Within optB88-vdW, C20H17ClN2O4 in P1, No. 1 (pressurized to 4 GPa) (remark: doubtful) is found to have a hole mass (harmonic mean over directions) of 2.572 m_e.

Cu2RuO2F4 in C2/m, No. 12 was studied in DFT-PBEsol, where its density equals 4.528 g/cm³, its mean distance to the nearest neighbour equals 1.860 Å, its lattice constant a equals 10.16 Å, its lattice constant b equals 5.358 Å, its lattice constant c equals 5.106 Å and its β of the conventional cell equals 117.5 °.

ordered Hg0.375Mg0.625S0.875Se0.125 in P3m1, No. 156 ((0001)-plane biaxial strain: -2%) was studied in SevenNet-l3i5 (machine-learned potential), where its volume equals 24 Å³/atom.

Within DFT-PBEsol, AlAgSiTe4 in I-4, No. 82 is found to have a hole mass (harmonic mean over directions) of 0.245 m_e.